Calculations on the reaction O-Zr(MeCp)2(OMe)* + NH3 → O-Zr(MeCp)2(NH2)* + MeOH (co-reactant's ligand exchange; following O-H* + Zr(MeCp)2Me(OMe) → O-Zr(MeCp)2(OMe)* + CH4; the grafted Zr is bonded to one O of the surface) on OH-terminated α-cristobalite SiO$_{2}$(101) with 4.9 OH nm⁻² as single silanols (lateral cell size 1.63 nm²) with RPBE//r2SCAN+rVV10 (remark: r2SCAN+rVV10 missed its lab check on barriers) yield an activation barrier (from the adsorbed state) of 0.74 eV, a transition-state energy (relative to the separated reactants) of 0.54 eV, a reverse barrier (from an intermediate) of 0.45 eV and an overall barrier (largest rise from any state to a later one, desorption included) of 0.74 eV. Calculations on the reaction GaCH3(g) + H* → GaH(CH3)* (insertion in a surface bond) at a surface Ge atom on H-terminated Ge(110) (lateral cell area of 1.36 nm²) with RPBE//r2SCAN+rVV10 (remark: not checked against measurements) yield an activation barrier (from the adsorbed state) of 0.42 eV, a transition-state energy (relative to the separated reactants) of 0.53 eV, a reverse barrier of 1.33 eV and an overall barrier (largest rise from any state to a later one) of 0.53 eV.